DFT results

Nb$_6$NiAu (Pm$\bar{3}$), Pt-for-Ni substitution ($\mathrm{Pt_{Ni}}$), sublattice concentration 1/4; HSE06 hybrid DFT; electronic DOS in a window of about ±0.4 eV centered on the Fermi energy 0.911 states/eV per atom
Ca$_2$Pd$_4$Ga$_3$Sb (P$\bar{4}$m2); HSE06 hybrid DFT; electronic DOS in a window of about ±0.4 eV centered on the Fermi energy 0.361 states/eV per atom
RhSb$_3$Se$_6$S$_2$ (C2/m); rMS-RPBEl; electronic DOS in a window of about ±0.4 eV centered on the Fermi energy 0.379 states/eV per atom
SrCa$_2$ZnN (Pmmm), O-for-N substitution ($\mathrm{O_{N}}$), sublattice concentration 1/6; HSE06 hybrid DFT; electronic DOS in a window of about ±0.4 eV centered on the Fermi energy 0.515 states/eV per atom
Ta$_6$Mo (R$\bar{3}$m), Zr-for-Ta substitution ($\mathrm{Zr_{Ta}}$) (next to 3 Mo and 11 Ta), sublattice concentration 1/24; DFT (PBEsol); electronic DOS in a window of about ±0.4 eV centered on the Fermi energy 1.194 states/eV per atom
Hf$_5$Si$_3$ (P6$_3$/mcm), Au-for-Hf substitution ($\mathrm{Au_{Hf}}$) (8-fold site), sublattice concentration 1/20; r²SCAN+SOC; electronic DOS in a window of about ±0.4 eV centered on the Fermi energy 0.500 states/eV per atom
Ti$_6$Al$_2$N (P$\bar{3}$m1), Ge-for-Al substitution ($\mathrm{Ge_{Al}}$), sublattice concentration 1/6; BEEF-vdW; electronic DOS in a window of about ±0.4 eV centered on the Fermi energy 1.014 states/eV per atom
C$_2$Sn$_5$Pb (Pmm2); DFT (PBEsol); electronic DOS in a window of about ±0.4 eV centered on the Fermi energy 0.373 states/eV per atom
InSb-IV (Cmcm), Pb-for-In substitution ($\mathrm{Pb_{In}}$) (site 1 of 2), sublattice concentration 1/12; DFT (PBEsol) (remark: doubtful); electronic DOS in a window of about ±0.4 eV centered on the Fermi energy 0.365 states/eV per atom
L12 Fe3Ga (Pm-3m); DFT-LDA; electronic DOS in a window of about ±0.4 eV centered on the Fermi energy 0.839 states/eV per atom; spin polarisation in the vicinity of the Fermi level -12.77 %; largest on-site spin moment 2.205 μ_B [experiment: Fe3Ga (Fm-3m): ordered moment 2.18 μB (for Fe, 298 K, site D)]
CaZn$_{11}$ (I4$_1$/amd), neutral Zn-site vacancy ($\mathrm{V_{Zn}}$) (site 3 of 3), 24 atoms per supercell; AM05; electronic DOS in a window of about ±0.4 eV centered on the Fermi energy 0.245 states/eV per atom
YAu$_3$ (Pmmn), Zn-for-Au substitution ($\mathrm{Zn_{Au}}$) (site 1 of 2), sublattice concentration 1/24; r2SCAN meta-GGA; electronic DOS in a window of about ±0.4 eV centered on the Fermi energy 0.338 states/eV per atom
Mg$_2$ScTi$_3$S$_8$ (R$\bar{3}$m), neutral Sc-on-Ti antisite defect ($\mathrm{Sc_{Ti}}$), 28 atoms per supercell; HSE03; electronic DOS in a window of about ±0.4 eV centered on the Fermi energy 0.418 states/eV per atom
Y6RhZn (C2/m), Ag substituting for Zn, 1 in 4; DFT (PBEsol); electronic DOS in a window of about ±0.4 eV centered on the Fermi energy 1.222 states/eV per atom
In$_3$AsSb$_2$ (P1), Ga-for-In substitution ($\mathrm{Ga_{In}}$) (next to 3 As, 2 In and 1 Sb), sublattice concentration 1/18; r2SCAN meta-GGA; electronic DOS in a window of about ±0.4 eV centered on the Fermi energy 0.322 states/eV per atom
Ca$_2$BiO$_4$ (Fd$\bar{3}$m), neutral Ca-site vacancy ($\mathrm{V_{Ca}}$), 56 atoms per supercell; PBEsol+D3(BJ); electronic DOS in a window of about ±0.4 eV centered on the Fermi energy 0.304 states/eV per atom
ordered W$_{0.75}$Mo$_{0.25}$O$_2$ (Cm), neutral O-site vacancy ($\mathrm{V_{O}}$) (site 4 of 8), 36 atoms per supercell; r2SCAN meta-GGA; electronic DOS in a window of about ±0.4 eV centered on the Fermi energy 0.257 states/eV per atom
W2TiMoTe8 (Pmm2), neutral Te-on-W antisite (site 1 of 2), 24-atom cell; HSEsol; electronic DOS in a window of about ±0.4 eV centered on the Fermi energy 0.373 states/eV per atom
Ti2O3 (Immm), P substituting for O (site 1 of 2), 1 in 27; r2SCAN meta-GGA; electronic DOS in a window of about ±0.4 eV centered on the Fermi energy 0.541 states/eV per atom
ScPd$_5$Si (P4/mmm), neutral Pd-site vacancy ($\mathrm{V_{Pd}}$) (12-fold site), 28 atoms per supercell; HSE06 hybrid DFT; electronic DOS in a window of about ±0.4 eV centered on the Fermi energy 0.166 states/eV per atom
Sc$_2$RuNi (Fm$\bar{3}$m); SG4; electronic DOS in a window of about ±0.4 eV centered on the Fermi energy 0.448 states/eV per atom
BaCu4P2 (R-3m); HSE06 hybrid DFT; electronic DOS in a window of about ±0.4 eV centered on the Fermi energy 0.129 states/eV per atom
IrPt7 (Fm-3m), neutral H interstitial, 32-atom cell; r²SCAN+SOC; electronic DOS in a window of about ±0.4 eV centered on the Fermi energy 1.300 states/eV per atom
Nb$_3$WCr$_8$ (P3m1); optB88-vdW; electronic DOS in a window of about ±0.4 eV centered on the Fermi energy 1.264 states/eV per atom
Al4IrNiRu4 (P4mm), neutral Ir-site vacancy (V_Ir), calculated in a cell of 40 atoms; HSE06 hybrid DFT; electronic DOS in a window of about ±0.4 eV centered on the Fermi energy 0.541 states/eV per atom
NiAs-type TiSe, Bi-for-Ti substitution ($\mathrm{Bi_{Ti}}$), sublattice concentration 1/18; mBEEF; electronic DOS in a window of about ±0.4 eV centered on the Fermi energy 0.718 states/eV per atom
NbMo2RuN4 (P3m1), neutral Ru vacancy, 32-atom cell; DFT (PBEsol); electronic DOS in a window of about ±0.4 eV centered on the Fermi energy 0.406 states/eV per atom
LaRuGe$_3$ (I4mm), Si-for-Ge substitution ($\mathrm{Si_{Ge}}$) (5-fold site), sublattice concentration 1/15; rev-vdW-DF2; electronic DOS in a window of about ±0.4 eV centered on the Fermi energy 0.380 states/eV per atom
CuAl$_7$ (Cm), Pb-for-Al substitution ($\mathrm{Pb_{Al}}$) (next to 8 Al and 4 Cu), sublattice concentration 1/42; DFT-LDA; electronic DOS in a window of about ±0.4 eV centered on the Fermi energy 0.348 states/eV per atom
AgCuIn$_4$ (Cccm), Pd-for-Cu substitution ($\mathrm{Pd_{Cu}}$), sublattice concentration 1/6; vdW-DF2 (remark: doubtful); electronic DOS in a window of about ±0.4 eV centered on the Fermi energy 0.372 states/eV per atom
TaW$_4$N$_5$ (P$\bar{6}$m2); r2SCAN meta-GGA; electronic DOS in a window of about ±0.4 eV centered on the Fermi energy 0.435 states/eV per atom
Y$_6$PtTe$_3$S$_2$ (C2/m); HSE03; electronic DOS in a window of about ±0.4 eV centered on the Fermi energy 0.371 states/eV per atom